rhombohedral Ni<sub>2</sub>Ru<sub>5</sub> [No. 166]; r2SCAN; enthalpy of formation: 0.17 eV atom⁻¹
hexagonal ZnAuHf<sub>4</sub>C<sub>2</sub> [No. 187]; r2SCAN; enthalpy of formation: -0.72 eV atom⁻¹
orthorhombic Ru<sub>2</sub>NdCP [No. 63]; PET-OMat-S (machine-learned potential); enthalpy of formation: -0.66 eV atom⁻¹
tetragonal Ga<sub>4</sub>RhSc<sub>5</sub> [No. 123]; PET-OMat-S (machine-learned potential); enthalpy of formation: -0.67 eV atom⁻¹